Calculated properties

Rh₃RuCa₂Si₄ (P4̄m2), neutral interstitial Rh, 30-atom host supercell; HSE12s; density of states N(E) averaged over approximately EF ± 0.4 eV: 0.299 states/eV per atom
Ga₄CuRh₃Sr₂ (P4̄m2), neutral Rh-on-Ga antisite defect (site 3 of 3), 30-atom host supercell; r²SCAN; density of states N(E) averaged over approximately EF ± 0.4 eV: 0.520 states/eV per atom
NiPt₂Co₃Si₃ (P3m1); r²SCAN+rVV10+SOC; density of states N(E) averaged over approximately EF ± 0.4 eV: 0.588 states/eV per atom
NpNi2 (Fd-3m); LDA; density of states N(E) averaged over approximately EF ± 0.4 eV: 2.002 states/eV per atom; spin polarisation of the electronic states near the Fermi level: 53.23 %; maximum atom-resolved spin moment: 2.832 μ_B
Mo₁₃Nb₃ (Pm3̄m), Ti dopant on a Mo site (site 3 of 4), 1 out of 26; r²SCAN+SOC; density of states N(E) averaged over approximately EF ± 0.4 eV: 0.512 states/eV per atom
W₃TaSSe₇ (Cm); r²SCAN+D3(BJ) (remark: doubtful: a reported test of magnetic order or of stability may not show what is said of it); density of states N(E) averaged over approximately EF ± 0.4 eV: 0.258 states/eV per atom
Ga₂In₃Ba₃ (P6₃/mmc); PBEsol; density of states N(E) averaged over approximately EF ± 0.4 eV: 0.541 states/eV per atom
RuCs₂Cl₅Br (I4mm), neutral Br vacancy, 36-atom host supercell; PBEsol; density of states N(E) averaged over approximately EF ± 0.4 eV: 0.490 states/eV per atom; spin polarisation of the electronic states near the Fermi level: -85.92 %; total spin magnetic moment of the cell: 7 μ_B; maximum atom-resolved spin moment: 1.089 μ_B
GaTi₂C MAX phase (P6₃/mmc), B dopant on a C site, 1 out of 8; r²SCAN+D3(BJ)-ATM; density of states N(E) averaged over approximately EF ± 0.4 eV: 0.378 states/eV per atom
Sn₂Zn₃Au₂ (P6₃/mmc), neutral O interstitial, 42-atom host supercell; vdW-DF-C09; density of states N(E) averaged over approximately EF ± 0.4 eV: 0.301 states/eV per atom
L12 FeNi₃ (Pm3̄m), Pt dopant on a Fe site, 1 out of 8; AM05; density of states N(E) averaged over approximately EF ± 0.4 eV: 0.979 states/eV per atom; spin polarisation of the electronic states near the Fermi level: -57.46 %; total spin magnetic moment of the cell: 35.02 μ_B; maximum atom-resolved spin moment: 2.898 μ_B
LaBaO (P4/nmm), S dopant on an O site, 1 out of 8; r²SCAN+rVV10; density of states N(E) averaged over approximately EF ± 0.4 eV: 1.143 states/eV per atom
L1₂-ordered AgPt₃, Ta dopant on a Pt site, 1 out of 24; MS-B86bl; density of states N(E) averaged over approximately EF ± 0.4 eV: 0.759 states/eV per atom
Cu₂CaO₃ (Pmmn); LDA; density of states N(E) averaged over approximately EF ± 0.4 eV: 0.281 states/eV per atom
Mo₆VTa (P4/mmm), neutral vanadium-on-Mo antisite defect (site 1 of 3), 32-atom host supercell; BEEF-vdW; density of states N(E) averaged over approximately EF ± 0.4 eV: 0.574 states/eV per atom
Ti₂Sr₂AsSbOF₂ (I4mm), S dopant on an O site, 1 out of 4; r²SCAN; density of states N(E) averaged over approximately EF ± 0.4 eV: 0.369 states/eV per atom
NbTa₇ (I4/mmm), Zr dopant on a Ta site (site 1 of 3), 14.3% Zr doping; PBEsol+SOC; density of states N(E) averaged over approximately EF ± 0.4 eV: 1.447 states/eV per atom
ZrHfSe₂Te₂ (C2/m); MS-B86bl; density of states N(E) averaged over approximately EF ± 0.4 eV: 0.251 states/eV per atom
CuRuW₂Nb₄ (R3̄m); BEEF-vdW; density of states N(E) averaged over approximately EF ± 0.4 eV: 0.619 states/eV per atom
Al₂In₂N₃P (Pm), neutral N vacancy (site 1 of 3), 32-atom host supercell; r²SCAN+SOC; density of states N(E) averaged over approximately EF ± 0.4 eV: 0.115 states/eV per atom
Al₄Ba₇Ge₉ (Fmm2); PBEsol; density of states N(E) averaged over approximately EF ± 0.4 eV: 0.349 states/eV per atom
Zn₂CuTa (P4mm), In dopant on a Zn site (next to 4 Ta and 8 Zn), 1 out of 16; HSE12; density of states N(E) averaged over approximately EF ± 0.4 eV: 0.278 states/eV per atom
Al₂Zn₂Ca (Cmme); r²SCAN+SOC; density of states N(E) averaged over approximately EF ± 0.4 eV: 0.323 states/eV per atom
LiNi14Au5 (I4/m); LDA; density of states N(E) averaged over approximately EF ± 0.4 eV: 1.484 states/eV per atom; spin polarisation of the electronic states near the Fermi level: -49.56 %; maximum atom-resolved spin moment: 0.482 μ_B